1. Cu2 K1 Na1 P2 Rb2 (space group Pm): PET-OMat-S (machine-learned potential) heat of formation -0.30 eV per atom